PBEsol on HSE06 geometries gives substitutional Ta on the Zr site paired with substitutional La on the Zr site in baddeleyite (zirconium dioxide) (charge -1, spin 1/2, about C1 symmetry, nucleus: Zr with 7 O at 2.02 to 2.29 Å, 3.96 Å from the atom with the most spin) (remark: hardly checked against measurements for such a metal; the isotropic part is numerically unsure by about 3 MHz; the isotropic part lacks core polarization) an isotropic component of the ⁹¹Zr hyperfine tensor of 7.33 MHz.
RPBE ΔSCF on r²SCAN+rVV10 geometries predicts that a surface Cu atom (bonded to 8 Cu, and to O of the adsorbate; level with the adsorbate-free surface's top heavy atom; one of 4 alike) beside intact adsorbed Mo(CO)6 on bare Cu(100) slab (coverage 0.99 per nm²) (remark: its lab check passed, but had no case like this; at best metastable, as a reacted form is lower) has a Cu 2p3/2 BE (vs. EF, one-point calibration to experiment) of 932.49 eV and a binding energy offset of the copper 2p3/2 photoemission peak from the substrate's own peak of -0.32 eV.
optB88-vdW//rev-vdW-DF2 predicts that the reaction MoH2Cp2* + H* → MoHCp2* + H2* on Mo(110) (remark: this method puts whole depositions too far uphill; an adsorbate's ring lies on the surface, and has nearly left its metal) has a ΔrE for separately adsorbed species of 0.80 eV.
HSE06 gives the Cl-decorated V_As near the interface between Al2O3 and cation-terminated In0.5Ga0.5As(001) (2.0 Å into the In0.5Ga0.5As from interface 1, the upper cation-terminated (001) face of In0.5Ga0.5As against Al2O3) (remark: one site in one model; not checked against measurements) a binding energy of Cl relative to a free Cl atom (positive if bound), charge state +2 before and after binding of 4.65 eV.
PBEsol ΔSCF on r²SCAN+rVV10 geometries gives an F atom (bonded to 3 Rh of the surface) of the adsorbed product of the step WF6 → WF5* + F* on bare Rh(111) slab (coverage 1.01 per nm²) (remark: its lab check passed, but had no case like this; the product may have lower forms) a F 1s BE (vs. EF, one-point calibration to experiment) of 682.78 eV.
r2SCAN predicts that an O atom (bonded to 3 In and 1 Ga; 3.98 Å from the defect) at interstitial H (charge -1; as a hydroxyl; nearest metals Ga at 2.4 Å, In at 2.6 Å, Ga at 2.8 Å, In at 3.0 Å and In at 3.1 Å) in a-InGaO (In:Ga = 2:1) (remark: not checked against measurements; a learned potential made the glass; metals trap two of the electrons, and in HSE06 such forms are almost never as stable as charge +1; without the cell's charged background, about 0.2 eV higher per unit of positive charge; with the core hole its sign may differ) has an initial-state O 1s binding energy relative to the average for oxygen in the defect-free film of -0.04 eV and an O 1s binding energy shift without final-state effects, relative to the same atom in the absence of the defect of -0.27 eV.
rev-vdW-DF2 predicts that the reaction N2H4* → NH2NH* + H* on Ir(111) precovered with 2.9 PF3 per nm² (1.03 nm² cell) (remark: this method missed its lab check on clean surfaces' barriers) has a transition-state energy relative to the adsorbed reactant of 0.79 eV, an activation energy of the reverse reaction from the separately adsorbed products of 0.99 eV and a ΔETS relative to the clean surface (gas-phase reference for both) of 0.03 eV.
DD-r²SCAN gives substitutional Mg on the Si site paired with substitutional Mg on the Si site in 4H-silicon carbide (in its lowest form at each charge) (remark: the spin is unsure; not checked against measurements) a charge-state transition level (+1/0) referenced to the VBM of 0.48 eV, a shift per unit pressure of the (+1/0) defect level measured from the valence band edge, ET − EV of 0 meV/GPa and a pressure coefficient of EC − ε(+1/0) of 3 meV/GPa.
r²SCAN ΔSCF on HSE06 geometries gives an added F atom (bonded to 1 In at 2.11 Å, 1 Zn at 2.13 Å and 1 Hf at 2.72 Å; 0.9 Å into the amorphous InGaZnO4 from the interface) at an O vacancy with added F (charge +1; 0.9 Å into the amorphous InGaZnO4 from the interface) in a stack of amorphous HfO2 on amorphous InGaZnO4 (remark: atoms' shifts narrowly missed their lab check; one small model of the interface; includes a wider rearrangement of the stack) a F 1s core-level binding energy referenced to the a-InGaZnO4 VBM (calibrated against one experimental line) of 682.34 eV.
HSE06 on r²SCAN geometries gives an In atom (bonded to 5 O; to 6 O without the defect; 3.99 Å from the defect) at an O vacancy holding one H (charge +1; as H on metal; the missing O was bonded to 4 Zn; nearest metals Zn at 1.9 Å, Zn at 1.9 Å, Zn at 2.1 Å, Zn at 2.6 Å and Zn at 3.2 Å) in a-InZnO (In:Zn = 1:5) (remark: such values missed their lab check, which had only other elements; a learned potential made the glass) a ¹¹⁵In C_Q of -214 MHz.
spin-polarized r²SCAN+rVV10 on geometries relaxed without spin predicts that a shorted capacitor of tetragonal (P4mm) PbTiO3 (001) between Ru-ended RuAl(001) electrodes (16 cation planes thick, ending in TiO2 below and PbO above, CsCl-type RuAl strained to fit the film, abrupt single-domain model, at the bottom electrode) (remark: the same calculation in r2SCAN+rVV10 missed its lab check; the electrode is strained by up to 8.0%; carriers spilled into the film in r2SCAN+rVV10, so barriers and fields reflect a pinned band edge, not the interface; includes any change in the interface's bonding) has an n-type SBH difference between polarization states (away from minus toward the electrode) of 1.03 eV.
r²SCAN ΔSCF predicts that a Zn atom (neighbours O at 1.89, 1.91 and 2.06 Å; H at 1.66 Å; nearest metal In at 2.88 Å; 1.66 Å from the defect) at an O vacancy with one H 3.4 Å away (charge -1; as H on metal; the missing O was bonded to 3 In and 1 Zn; the metals nearest to the vacant site are Ga at 1.6 Å, In at 1.7 Å, In at 2.4 Å, Zn at 3.0 Å and In at 3.6 Å) in amorphous In-Ga-Zn-O (In:Ga:Zn = 2:1:1) (remark: not checked against measurements; a learned potential made the glass; metals trap two of the electrons, and in HSE06 such forms are almost never as stable as charge +1; without the cell's charged background, about 0.2 eV higher per unit of positive charge) has a Zn 2p XPS binding energy shift vs. the mean over Zn atoms in the defect-free film of 0.09 eV.
LAK on r²SCAN geometries predicts that ZnTe (space group F-43m) doped with Na to 1.1×10²¹ cm⁻³ (6.25% substitution of Zn) (periodic array of neutral dopants, at the undoped r2SCAN+rVV10 lattice, no spin-orbit coupling) (remark: the same calculation in HSE06 missed its lab check) has an increase in the optical absorption threshold energy of 0.437 eV, an optical m* for p-type carriers of 0.638 m_e and a bare plasma frequency ωp of 1.55 eV.
PBEsol on HSE06 geometries predicts that substitutional Sn on the Ga site paired with substitutional Fe on the Ga site in GaN (gallium nitride) (charge +1, spin 5/2, about Cs symmetry, nucleus: Ga with 4 N at 1.94 to 1.95 Å, 3.17 Å from the atom with the most spin, mean of 2 alike) (remark: the isotropic part lacks core polarization) has a Fermi contact term for ⁶⁹Ga of 8.94 MHz and an axial hyperfine coupling constant b of ⁶⁹Ga (with A∥ = a + 2b) of 1.24 MHz.
HSE06 predicts that a Ga-site vacancy paired with substitutional C on the As site in GaAs (gallium arsenide) (net spin 1 μB at charge -1 and 2 μB at charge -2, in a metastable form at charge -1) (remark: may be a broken-symmetry spin state; the pair isn't bound at some charges) has a mass-weighted atomic displacement between the relaxed -1 and -2 charge states of 3.66 amu^½ Å and a largest atomic displacement between the -1 and -2 charge states of 0.30 Å.
HSE06 predicts that a Si dangling bond (backed by three O) with added H near the interface of SiO2 on Si(001) under 1.5% biaxial compression (3.3 Å into the amorphous SiO2 from interface 2) (remark: one site in one model; a lower structure may be missing; this method missed its lab check) has a passivation energy relative to H2 molecules (negative if exothermic) with the Fermi level at Si midgap of -1.97 eV.
r²SCAN+rVV10//rev-vdW-DF2 gives the reaction SiCl3* → SiCl2* + Cl* on Si-terminated HfSi(210) (axes b < c < a) (remark: the same calculation in rev-vdW-DF2 missed its lab check) a transition-state energy relative to the adsorbed reactant of 0.12 eV.
r²SCAN on HSE06 geometries gives a Ni interstitial paired with Zn at a substitutional site in Si (silicon) (charge -1, spin 1/2, about Cs symmetry, nucleus: Si with 4 Si at 2.36 Å, 5.88 Å from the atom with the most spin, mean of 2 alike) a site spin magnetisation (Voronoi-cell integration) of 0.021 electrons.
r²SCAN-D4//ωB97X-D3(BJ) gives the gas-phase ion-pair formation e⁻ + Mo(NMe2) → Mo⁻ + NMe2⁺ (rearranged) + e⁻ (remark: not checked against measurements) a thermochemical threshold Eth(0 K) of 7.73 eV.
DD-r²SCAN gives a P-site vacancy paired with substitutional Be on the In site in InP (indium phosphide) (in its lowest form at each charge) a P_min (q = 0), lowest principal value of the elastic dipole tensor Pij (P > 0 for expansion) of -19.7 eV, a middle principal value of the elastic dipole tensor Pij at q = 0 (positive = expands the crystal) of -12.9 eV and a largest principal value of the elastic dipole tensor in charge state 0 (positive for lattice expansion) of -5.8 eV.
DD-r²SCAN gives substitutional As on the Si site paired with substitutional Al on the Si site in quartz (silica) (P3221) (net spin 1 μB at charge +1 and 0 μB at charge 0) (remark: such values missed their lab check) an Eem for electron capture at q = +1 (vertical, if radiative) of 6.63 eV, a vertical photoionisation energy for electron release from charge state 0 of 9.93 eV, a vertical optical emission energy, defect to valence band, charge 0 before capture of 0.65 eV and a vertical optical ionization energy, hole to the valence band, initial charge state +1 of 3.95 eV.
r²SCAN+rVV10//rev-vdW-DF2 predicts that the reaction Ir(CH2CHCH2)(CH2CCH2)* → Ir(CH2CHCH2)* + CH2CCH2* on Si-terminated IrSi(011) (axes b < a < c) precovered with 15.3 Si per nm² (1.57 nm² cell) (remark: the same calculation in rev-vdW-DF2 missed its lab check on clean surfaces' barriers; the surface itself rearranges; an adsorbed state may be short-lived; the saddle has no imaginary mode on a rigid slab; the layer is metastable; the saddle is mainly another motion than the bond's breaking) has an activation energy of the reverse reaction from the separately adsorbed products of 3.26 eV.
ωB97M-V/C-PCM//B3LYP-D4 gives the aqueous-phase Ge–Ge cleavage reaction of GeH2(GeH3)-GeH3 (a cluster model for Ge) with F⁻ (6 further explicit waters, etchant at 1 mol/L, direct path with no adduct) (remark: this method missed its lab check; the change with temperature is unreliable; ωB97M-V's barriers for Ge and SiGe are far above those from measured etch rates) a log10 k (Eyring, per bond, k in s⁻¹, 80 °C, 1 M etchant) of -9.7.
r2SCAN gives a Ga atom (bonded to 5 O; 2.81 Å from the defect) at an O vacancy holding one H (charge -1; as H on metal; the missing O was bonded to 4 Ga; nearest metals Ga at 1.4 Å, Ga at 1.8 Å, Ga at 2.3 Å, Ga at 2.5 Å and Ga at 3.3 Å) in amorphous In-Ga oxide (In:Ga = 1:5) (remark: such values missed their lab check; a learned potential made the glass; it may ionize in a larger cell; metals trap two of the electrons, and in HSE06 such forms are almost never as stable as charge +1; the sign means little, as η is near 1) a ⁷¹Ga quadrupole coupling constant (C_Q) of -27.7 MHz and an asymmetry parameter η of the electric field gradient tensor of 0.97.
r²SCAN+rVV10//rev-vdW-DF2 predicts that the reaction Mo((CH3)3CN)2(N(CH3)2)2* → Mo((CH3)3CN)(N(CH3)2)2* + (CH3)3CN* on Si-terminated tetragonal MoSi2(112) precovered with 2.4 N(CH3)2 per nm² (1.65 nm² cell) (remark: the same calculation in rev-vdW-DF2 missed its lab check on clean surfaces' barriers; the surface itself rearranges; the layer rearranges into a higher form than its reference, and a lower one may exist) has a transition-state energy relative to the adsorbed reactant of 2.21 eV and an ETS relative to the gas-phase reactant of -0.46 eV.
G0W0@ωB97X-D3(BJ)//ωB97X-D3(BJ) predicts that gaseous SiMe3(OCH2CF3) (name: trimethyl(2,2,2-trifluoroethoxy)silane) has a BE of occupied level 7 (levels counted from the highest, degeneracies grouped) of 14.5 eV, a BE of occupied level 8 (levels counted from the highest, degeneracies grouped) of 14.9 eV, a BE of occupied level 9 (levels counted from the highest, degeneracies grouped) of 15.2 eV, a BE of occupied level 10 (levels counted from the highest, degeneracies grouped) of 15.4 eV, a BE of occupied level 11 (levels counted from the highest, degeneracies grouped) of 15.4 eV and a BE of occupied level 12 (levels counted from the highest, degeneracies grouped) of 15.5 eV.
HSE06 predicts that substitutional Y on the Hf site paired with substitutional C on the O site in monoclinic hafnia (charge +2, spin 1/2, on the O site with 3 Hf at a mean 2.08 Å, about C1 symmetry, nucleus: Y with 6 O at 2.14 to 2.29 Å and 1 C at 2.66 Å, part of the defect, 2.66 Å from the atom with the most spin) (remark: the isotropic part lacks core polarization) has a smallest-magnitude principal value of the ⁸⁹Y hyperfine tensor of 1.40 MHz, an intermediate-magnitude principal value of the ⁸⁹Y hyperfine tensor of 1.86 MHz and a largest-magnitude principal component of A(⁸⁹Y) of 2.25 MHz.
r2SCAN gives C on O's site next to Ta on Hf's site in HfZrO4 (Pc) (polar orthorhombic phase, Hf and Zr in alternate (001) planes, charge +3, at a 3-fold site of O, C1 symmetry, atom: the defect's C, with 2 O, 1 Ta and 1 Hf as neighbours) an Einstein frequency along the stiffest axis (all other atoms fixed) of 899 1/cm, a single-atom vibrational frequency along the axis of intermediate stiffness with all other atoms frozen of 605 1/cm and an Einstein-oscillator wavenumber ν̃_E for one atom vibrating along its axis of smallest force constant in an otherwise rigid lattice of 539 1/cm.
r²SCAN+rVV10 gives a free-standing α-PbO2-type (Pbcn) GeO2(100) slab with 6 cation layers (indexed on a 4.3 × 5.3 × 4.8 Å cell, with 3 H2O taken up on each face per 25 Å² cell) (remark: not checked against measurements) a tensile (+) or compressive (−) surface stress along the cell's 4.77 Å axis of -3.63 N/m, a surface stress component perpendicular to the 4.77 Å axis (positive in tension) of -2.73 N/m and a magnitude of the surface shear stress along the 4.77 Å cell edge of 0.18 N/m.
r²SCAN with half a core hole predicts that the mean spectrum of 8 random O atoms in amorphous In-Ga-Zn oxide (In:Ga:Zn = 1:2:1) (defect-free, quenched sample 7, 1 eV broadening, energy scale calibrated to ZnO's measured peak) (remark: not checked against measurements; a learned potential made the glass) has a height of the only peak in the O K-edge absorption cross-section of 1.11 Mb.
RPBE//r²SCAN+rVV10 gives the removal of one surface atom as Nb(g) on initially clean Nb(110) after adsorption of 19.6 H atoms per nm² (0.92 nm² cell) (remark: not checked against measurements; an upper bound) an energy of removal at the most favourable site found, using surface ligands where any are needed of 7.81 eV.
rev-vdW-DF2 predicts that the elementary reaction Al(CH3)2ClF(ads) + ZrF3(ads) → Zr(CH3)F3(ads) + Al(CH3)ClF(ads) on the Al-terminated (110) surface of ZrAl3 (D0_23) (remark: the saddle is only one stage's, and another may be higher; the barrier may be too low, as DFT didn't follow the whole path; DFT didn't follow the whole path) has a breaking Al-C bond distance at the TS of 2.68 Å, a d(C–Zr) at the transition state for the incipient bond of 2.28 Å, a rigid-slab imaginary frequency at the first-order saddle point, given as a positive number of 123 1/cm, a net Bader charge of the adsorbate at the transition state of -1.16 e and a zero-point energy contribution to the forward activation barrier of -0.02 eV.